Calculated properties

rhombohedral NaErO2 (R-3m) (temperature: 600 K) was studied in r2SCAN meta-GGA, where its a-axis κ_ph within one 100 nm crystallite equals 4.7 W/m·K, its lattice thermal conductivity κ_L of an individual 100 nm crystallite along the b axis equals 4.7 W/m·K and its grain-interior phonon thermal conductivity parallel to c at 100 nm grain size equals 1.6 W/m·K. Cd2SnGeAs4 (I-4) (at 600 K) was studied in r²SCAN+rVV10, where its a-axis κ_ph within one 100 nm crystallite equals 1.6 W/m·K, its lattice thermal conductivity κ_L of an individual 100 nm crystallite along the b axis equals 1.6 W/m·K and its grain-interior phonon thermal conductivity parallel to c at 100 nm grain size equals 1.5 W/m·K.